DFT results

Within r²SCAN0, tetragonal AgMg31O32 (silver magnesium oxide) [P4/mmm] is found to have a crystal density of 3.86 g/cm^3 and an energy relative to the most stable decomposition products of 25 meV/atom.

Within r²SCAN, triclinic Fe7Ti5O18 (iron titanium oxide) [P1] is found to have a crystal density of 4.94 g/cm^3, an energy relative to the most stable decomposition products of 24 meV/atom and a cohesive energy Ec of 5.98 eV per atom.

Within r²SCAN, orthorhombic Ti2Sn3O10 (titanium tin oxide) [Cmm2] is found to have a crystal density of 5.93 g/cm^3, an energy relative to the most stable decomposition products of 32 meV/atom and a cohesive energy Ec of 5.59 eV per atom.

Within r²SCANh, monoclinic YHf5N4 (yttrium hafnium nitride) [C2/m] is found to have a crystal density of 11.89 g/cm^3 and an energy relative to the most stable decomposition products of 116 meV/atom.

Within r²SCAN, monoclinic InGa3O6 (indium gallium oxide) [Cm] is found to have a crystal density of 5.95 g/cm^3, an energy relative to the most stable decomposition products of 96 meV/atom and a cohesive energy Ec of 4.69 eV per atom.

Within r²SCAN+D4, 2H-WTe2 [P63/mmc] is found to have a crystal density of 9.38 g/cm^3 and an energy relative to the most stable decomposition products of 31 meV/atom. When WTe2 (orthorhombic, Pmn21) is measured, the density is 9.43 g/cm³ (298 K).

Within r²SCAN, rhombohedral intermetallic ZnAl4 [R-3m] is found to have a crystal density of 3.68 g/cm^3, an energy relative to the most stable decomposition products of 16 meV/atom, a cohesive energy Ec of 3.16 eV per atom and a density of states at the Fermi energy of 0.34 per eV per atom.

orthorhombic intermetallic CoAl4 [Cmmm] was studied in r²SCAN, where its crystal density equals 3.71 g/cm^3, its energy relative to the most stable decomposition products equals 72 meV/atom, its cohesive energy Ec equals 4.05 eV per atom and its density of states at the Fermi energy equals 0.20 per eV per atom.

Within r²SCAN+rVV10, tetragonal LaMnSb2 (lanthanum manganese antimonide) [P4/nmm] is found to have a crystal density of 6.89 g/cm^3, an energy relative to the most stable decomposition products of 16 meV/atom, a cohesive energy Ec of 4.18 eV per atom and a density of states at the Fermi energy of 0.24 per eV per atom.

Within r²SCAN, tetragonal NaInTe2 (sodium indium telluride) [I4/mcm] is found to have a crystal density of 5.13 g/cm^3, an energy relative to the most stable decomposition products of 7 meV/atom and a cohesive energy Ec of 2.75 eV per atom.

Within r²SCAN, trigonal BaCaV4N8 (barium calcium vanadium nitride) [P-31m] is found to have a crystal density of 4.20 g/cm^3, an energy relative to the most stable decomposition products of -16 meV/atom and a cohesive energy Ec of 5.55 eV per atom.

TaN2 [Pcca] was studied in r²SCAN, where its crystal density equals 11.67 g/cm^3, its cohesive energy Ec equals 6.11 eV per atom and its density of states at the Fermi energy equals 0.26 per eV per atom.

Within r²SCAN, cubic Ca6ZrS8 (calcium zirconium sulfide) [Fm-3m] is found to have a crystal density of 2.71 g/cm^3, an energy relative to the most stable decomposition products of -6 meV/atom and a cohesive energy Ec of 5.12 eV per atom.

trigonal Hg5SeS4 [P3m1] was studied in r²SCAN+rVV10, where its crystal density equals 7.65 g/cm^3, its energy relative to the most stable decomposition products equals 45 meV/atom, its cohesive energy Ec equals 2.07 eV per atom and its density of states at the Fermi energy equals 0.01 per eV per atom.

Ni3In2S2 shandite was studied in r²SCAN, where its crystal density equals 6.94 g/cm^3, its energy relative to the most stable decomposition products equals -66 meV/atom, its cohesive energy Ec equals 4.01 eV per atom and its density of states at the Fermi energy equals 0.42 per eV per atom.

Within r²SCAN, tetragonal intermetallic Ca5Pd2Bi [I4/mcm] is found to have a crystal density of 4.52 g/cm^3, an energy relative to the most stable decomposition products of 18 meV/atom, a cohesive energy Ec of 3.34 eV per atom and a density of states at the Fermi energy of 0.52 per eV per atom.

Within r²SCAN, CaZrN2 [R-3m] is found to have a crystal density of 4.98 g/cm^3, an energy relative to the most stable decomposition products of -159 meV/atom and a cohesive energy Ec of 6.10 eV per atom.

Tm3Ru2Ga9 [Immm] was studied in r²SCAN, where its crystal density equals 9.22 g/cm^3, its energy relative to the most stable decomposition products equals -6 meV/atom and its density of states at the Fermi energy equals 0.28 per eV per atom.

Within r²SCAN, cubic intermetallic CaAg2In [Fm-3m] is found to have a crystal density of 7.17 g/cm^3, an energy relative to the most stable decomposition products of 31 meV/atom, a cohesive energy Ec of 2.87 eV per atom and a density of states at the Fermi energy of 0.41 per eV per atom.

Within r²SCAN+rVV10, stibnite-type BiSbSe3 is found to have a crystal density of 6.72 g/cm^3, an energy relative to the most stable decomposition products of 5 meV/atom and a cohesive energy Ec of 3.03 eV per atom.

Within DFT-LDA, orthorhombic intermetallic La4Ni3Ir [Pmm2] is found to have a crystal density of 8.98 g/cm^3, an energy relative to the most stable decomposition products of 28 meV/atom and a density of states at the Fermi energy of 0.67 per eV per atom.

Within r²SCAN, calcite-type AlBO3 is found to have a crystal density of 3.60 g/cm^3, an energy relative to the most stable decomposition products of 2 meV/atom and a cohesive energy Ec of 6.62 eV per atom.

Within r²SCAN, orthorhombic NiIrP (nickel iridium phosphide) [Pnma] is found to have a crystal density of 12.29 g/cm^3, an energy relative to the most stable decomposition products of 117 meV/atom, a cohesive energy Ec of 5.46 eV per atom and a density of states at the Fermi energy of 0.31 per eV per atom.

NbW4 [R-3m] was studied in r²SCAN, where its crystal density equals 16.95 g/cm^3, its energy relative to the most stable decomposition products equals 2 meV/atom, its cohesive energy Ec equals 7.72 eV per atom and its density of states at the Fermi energy equals 0.37 per eV per atom.

Within r²SCAN, Sr3Al2As4 [C2/c] is found to have a crystal density of 4.21 g/cm^3, an energy relative to the most stable decomposition products of -39 meV/atom and a cohesive energy Ec of 3.84 eV per atom. In the lab, it shows a density of 4.259 g/cm³ (monoclinic, 200 K, from X-ray cell).

Within r²SCAN+D4, TaS5 [P21/m] is found to have a crystal density of 4.37 g/cm^3, an energy relative to the most stable decomposition products of 101 meV/atom and a density of states at the Fermi energy of 0.27 per eV per atom.

Within r²SCAN, 4H-SnS2 is found to have a crystal density of 4.14 g/cm^3, an energy relative to the most stable decomposition products of -82 meV/atom and a cohesive energy Ec of 3.55 eV per atom. As measured, SnS2 (P-3m1) has a cohesive energy of 3.49 eV per atom (heats of formation). As measured, SnS2 (hexagonal, P-3m1) has a density of 4.5 g/cm³.

K2LiAlP2 [Ibam] was studied in r²SCAN+rVV10, where its crystal density equals 2.13 g/cm^3, its energy relative to the most stable decomposition products equals -81 meV/atom and its cohesive energy Ec equals 3.19 eV per atom.

monoclinic Lu6MgZrTa8O32 [C2] (no spin) was studied in r²SCANh, where its crystal density equals 8.99 g/cm^3.

YPtAs [P63/mmc] was studied in r²SCAN, where its crystal density equals 9.84 g/cm^3, its energy relative to the most stable decomposition products equals -28 meV/atom, its cohesive energy Ec equals 5.60 eV per atom and its density of states at the Fermi energy equals 0.23 per eV per atom.

rhombohedral CdIn4Sb4S [R3m] was studied in r²SCAN+rVV10, where its crystal density equals 5.51 g/cm^3, its energy relative to the most stable decomposition products equals 36 meV/atom and its cohesive energy Ec equals 2.90 eV per atom.

monoclinic Ti8C3N2 [C2/m] was studied in GGA-PBEsol, where its crystal density equals 4.85 g/cm^3, its energy relative to the most stable decomposition products equals 15 meV/atom and its density of states at the Fermi energy equals 0.44 per eV per atom.